Calculations on the (11-20) surface of AgScS2 (space group R3m) with DFT (r2SCAN) yield an adsorption energy of NH3 calculated with the r²SCAN functional of -1.27 eV.
Calculations on a (510) slab of Ta5Mo4Mn (space group No. 12) (slab: large) with DFT (r2SCAN) yield an adsorption energy of NH3 calculated with the r²SCAN functional of -1.06 eV and an adsorption energy of H2O relative to that of NH3 at the r²SCAN level of 0.341 eV.
With DFT (r2SCAN), we obtain for a (11-20) slab of Pt2BiSb (space group No. 187) (slab: large) an adsorption energy of NH3 calculated with the r²SCAN functional of -0.44 eV.
Calculations on C15 HfW2 (space group Fd-3m) with DFT (r2SCAN) (remark: −1.36 eV on another face) yield an adsorption energy of NH3 calculated with the r²SCAN functional of -1.56 eV.
With DFT (r2SCAN), we obtain for a (11-20) slab of LiNbO3-type lithium metatantalate an adsorption energy of NH3 calculated with the r²SCAN functional of -1.49 eV.